{"formula": "complexation reaction [NbO(OH)3(H2O)2] + NH2OH ⇌ [NbO(NH2OH)(OH)3(H2O)] + H2O in aqueous medium", "case": "ligand, in any protonation state: hydroxylamine", "xc": "r²SCAN-D4/SMD//B3LYP-D4 with no outer waters", "remark": "not checked against measurements, and ωB97M-V/SMD's mean absolute error on binding constants is 8.1 log units", "logarithm of the equilibrium constant (log_10 K) at 25 °C": 4.2}
{"formula": "HfO2", "sg": "Pca21", "case": "O vacancy defect, charge +1, spin 1/2, on the O site with 3 Hf at a mean 2.10 Å, about C1 symmetry, nucleus: O with 4 Hf at 2.09 to 2.34 Å, 4.49 Å from the atom with the most spin", "xc": "r²SCAN on HSE06 geometries", "remark": "the electron may be partly the host's own; in a test radical the isotropic part was over 25% off the all-electron value", "¹⁷O hyperfine coupling (Axx + Ayy + Azz)/3 [MHz]": -15.7, "oxygen-17 anisotropic hyperfine constant b, defined by A∥ = a + 2b [MHz]": -4.42}
{"formula": "NiSi2", "sg": "Fm-3m", "case": "freestanding 1.55 nm (111) film, slab of 15 atomic layers cleaved to leave Si 0.78 Å above the underlying Ni plane on each face", "xc": "r2SCAN meta-GGA", "remark": "not checked against measurements", "per-atom excess energy E_exc vs. bulk (0 K) [eV atom⁻¹]": 0.119, "energy relative to bulk, normalised to the nominal surface area (T = 0 K) [J/m^2]": 1.14}
{"formula": "A-La2O3", "case": "O vacancy defect adjacent to a Ge-for-La substitution, lowest formation energy configuration for each q", "xc": "HSE06 hybrid DFT", "remark": "not checked against measurements", "relaxation volume in charge state -1 with the Fermi level at the valence band maximum [Å³]": 6.9, "relaxation volume (charge state -1, electron reservoir at the CBM) [Å³]": 6.0, "formation energy shift per percent of tensile biaxial (001) strain, q = -1, at EF = EV [meV/%]": -61, "minimum ∂E_form/∂ε over orientations, uniaxial tension along [100] with lateral relaxation, charge state -1, Fermi level at Ev [meV/%]": -24, "strain coefficient of the formation energy (tension positive) for uniaxial loading along [100] with free lateral relaxation, most positive over orientations, charge -1, Fermi level at EV [meV/%]": -2}
{"formula": "Si(100) (2×1) reconstructed surface with every dimer atom capped by one H", "case": "reaction Si-H* + MoCl5 → Si-Cl* + MoHCl4 at a full inhibitor layer of butylphosphonic acid (bound by BuPO3H2 + H* → PC4H10O3* + H2; 5.1 per nm²), less one molecule per cell,, A = 1.18 nm² per cell", "xc": "rev-vdW-DF2//r²SCAN+rVV10", "remark": "not checked against measurements", "ΔE, separated reactants → adsorbed products [eV]": -0.09, "reaction energy from the separated reactants to the separated products [eV]": 0.57}
{"formula": "initially bare (100) surface of MgO after replacing 8.5 O per nm² with 2 F each", "case": "surface area of 1.41 nm² per cell", "xc": "r²SCAN+rVV10", "remark": "a rebuilt layer, which a real surface needn't reach", "⟨q_Bader⟩ before modification, surface Mg sites taking up 1 added F [e]": 1.74, "q_Mg from Bader analysis, averaged over surface Mg with 1 bonded added F, after modification [e]": 1.75, "⟨d(Mg–O)⟩ of the intact back bonds before modification for surface Mg bonded to 1 of the added F atoms [Å]": 2.102, "mean bond distance from surface Mg carrying 1 added F to its back-bonded O neighbours, intact bonds, after modification [Å]": 2.097}
{"formula": "gaseous PdOCl⁺", "case": "triplet, cation of: chlorooxopalladium", "xc": "PBE0-D3(BJ)//ωB97X-D3(BJ)", "relative electronic energy of the quintet state (triplet = 0) [eV]": 0.20}
{"formula": "reaction Hhfac* → hfac* + H* on Al-terminated θ-CuAl2(001)", "case": "Hhfac: hexafluoroacetylacetone (enol), hfac: hexafluoroacetylacetonate", "xc": "RPBE//rev-vdW-DF2", "ETS − EIS, with the adsorbed reactant as initial state [eV]": 0.67, "transition-state energy relative to the gas-phase reactant [eV]": -0.72}
{"formula": "α-GaN", "case": "N vacancy defect adjacent to a Ga vacancy defect, spin-1/2 center with charge +1 and roughly C1 symmetry", "xc": "HSE06 hybrid DFT", "net unpaired spin on all gallium atoms combined [electrons]": -0.01, "net unpaired spin on all nitrogen atoms combined [electrons]": 1.01}
{"formula": "vacancy-compensated Ga-doped Pca2₁ HfO2, Ga on 18.8% of cation sites and vacancies on 4.69% of O sites", "case": "unstressed, disorder represented by a single Hf26Ga6O61 quasirandom cell", "xc": "HSE06 hybrid DFT", "tr(ε^S)/3 (static, relative)": 21.4, "static dielectric constant for E ∥ a (long axis), clamped cell": 19.3, "constant-strain static dielectric constant, b-axis component": 22.2, "static relative permittivity εr along the polar c-axis at constant strain": 22.8}
{"formula": "TiAl3", "sg": "I4/mmm", "case": "bound F–vacancy pair, with the vacancy on the Al site,, most favorable of the nonequivalent Al sites, F surrounded by 2 Ti and 2 Al, counting the cost of creating the vacancy, chemical potentials of F from gaseous F2 and of Al from its elemental phase", "xc": "RPBE on rescaled r²SCAN geometries", "remark": "not checked against measurements", "energy of solution ΔE_sol (ZPE not included) [eV]": -0.41, "ZPE-corrected solution energy (ZPE from r2SCAN) [eV]": -0.40}
{"formula": "gas-phase reaction SnCl3(NEtMe) → SnCl3 + NEtMe", "xc": "ωB97M(2)//PBE0-D3(BJ)", "remark": "not checked against measurements", "bond-breaking enthalpy at 298 K [kJ/mol]": 258.1}
{"formula": "the aqueous cleavage of the Si-O bond of Si(OH)2F-OSiH3 (a cluster model of SiO2) by HF2⁻", "case": "3 further explicit waters, etchant at 1 mol/L, associative path", "xc": "DLPNO-CCSD(T)/CBS//B3LYP-D4 plus ωB97M-V/SMD solvation", "remark": "this method missed its lab check; the change with temperature is unreliable", "log10 of the pseudo-first-order Eyring rate constant per bond in s⁻¹ at 80 °C and 1 mol/L etchant": 5.1}
{"formula": "gaseous AlHMe2⁻", "case": "doublet, anion of: hydridodimethylaluminium (DMAH)", "xc": "ωB97X-D3(BJ)", "remark": "the ion is at best metastable", "ZPE correction [eV]": 2.064}
{"formula": "B4 ZnO", "case": "Zn vacancy defect adjacent to an Al-for-Zn substitution, charge +1, spin 1, about Cs symmetry, nucleus: O with 4 Zn at 1.95 to 1.98 Å, 3.03 Å from the atom with the most spin, mean of 2 alike", "xc": "HSE06 hybrid DFT", "¹⁷O hyperfine coupling (Axx + Ayy + Azz)/3 [MHz]": -1.80, "oxygen-17 anisotropic hyperfine constant b, defined by A∥ = a + 2b [MHz]": -2.73, "oxygen-17 quadrupole coupling constant (QCC) [MHz]": -0.57, "η_EFG": 0.25, "spin-up minus spin-down electron count in the atom's Voronoi cell [electrons]": 0.029, "s-projected spin magnetization within the atom's PAW sphere [electrons]": 0.001}
{"formula": "ZnInGaO4", "sg": "R3m", "case": "Re-for-In substitution", "xc": "r²SCAN with HSE06 band edges", "remark": "such peaks were too low in GaN", "peak photon energy emitted if electron capture by the +2 charge state is radiative [eV]": 0.76}
{"formula": "gaseous VO2Br", "case": "name: bromodioxovanadium", "xc": "PBE0-D3(BJ)//ωB97X-D3(BJ)", "remark": "not checked against measurements", "ionization energy without geometry relaxation [eV]": 11.04, "ionization energy (adiabatic) [eV]": 10.70, "electron affinity (vertical) [eV]": 2.77, "adiabatic electron affinity [eV]": 3.13}
{"formula": "OH-terminated SiO2(101) (α-cristobalite, single silanols, 4.9 OH nm⁻²)", "case": "etch step (*NH)(*O)2SiF + HF(g) + H2O(g) → (*NH)(*O)SiF2 + *OH + H2O(g) (HF breaking the Si-O back bond, with H2O as the proton's relay; NH in place of one of the site's O neighbours), simulation cell of 1.63 nm²", "xc": "HSE06-D3(BJ)//r²SCAN+rVV10 with a ωB97M-V cluster correction", "remark": "not checked against measurements", "total binding energy of the two coadsorbed reactants relative to the free molecules and surface (negative if bound) [eV]": -1.13, "reaction energy from separated reactants to separated products [eV]": 0.23, "ΔE (separated reactants → adsorbed products) [eV]": -0.47}
{"formula": "reaction Ru(C6H6)(chd)* → Ru(cyclo[CCHCHCHCHCH])(chd)* + H* on Ru(0001)", "case": "chd: 1,3-cyclohexadiene", "xc": "RPBE//rev-vdW-DF2", "remark": "the reactant is unbound in this method, so this means little", "ETS − EIS, with the adsorbed reactant as initial state [eV]": 0.53}
{"formula": "Rh(Me-amd)(CO) adsorbed on Si-terminated MnP-type RhSi(011) (axes b < a < c)", "case": "Me-amd: N,N'-dimethylacetamidinate", "xc": "rev-vdW-DF2", "remark": "this method missed its lab check", "energy of formation from Rh(s), CH4(g), NH3(g), H2O(g) and H2(g) [eV]": 3.93}
{"formula": "oxygen vacancy in amorphous indium–gallium oxide (In:Ga atomic ratio 3:1)", "case": "averaged over sites, EF = CBM, ½O2 reference", "xc": "HSE06 (relaxed in HSE06)", "remark": "a learned potential made the glass; not checked against measurements", "charged-state formation energy (q = +2) [eV]": 2.63}
{"formula": "bare α-Al2O3(0001)", "case": "C atom (in C6H18N3Zr; bonded to 3 H and N; C-N 1.47 Å; one of 5 alike) of reacted ZrCp(NMe2)3 (split into C6H18N3Zr (on Al and O) and C5H5 (on Al)), coverage 0.73 per nm²", "xc": "HSE06 ΔSCF on r²SCAN+rVV10 geometries", "remark": "not checked against measurements; other products may be lower", "C 1s core-level shift relative to C bonded to 3 H and N in gas-phase ZrCp(NMe2)3 [eV]": 0.13}
{"formula": "Nb5Se4", "sg": "I4/m", "case": "r²SCAN geometry", "xc": "r²SCAN + SOC", "resistivity–mean free path product for transport along a, constant-λ approximation [×10⁻¹⁶ Ω m²]": 27.2, "resistivity–mean free path product for transport along c, constant-λ approximation [×10⁻¹⁶ Ω m²]": 14.9, "ρ·λ (constant-MFP model, with ρ taken as 3/Tr σ) [×10⁻¹⁶ Ω m²]": 21.3}
{"formula": "adsorbate-free GaP(110)", "case": "reaction SiH4(g) → SiH3* + H* (dissociative adsorption; SiH3 goes to the P atom and H to the Ga atom) at two bonded surface atoms (bare Ga and bare P), in-plane supercell area of 1.25 nm²", "xc": "r²SCAN+rVV10", "remark": "its k-points omit Γ, so the gap may be too wide", "highest occupied orbital energy E_HOMO of the unreacted slab (vacuum level at zero) [eV]": -5.79, "lowest unoccupied energy level of the starting slab with respect to vacuum [eV]": -3.92}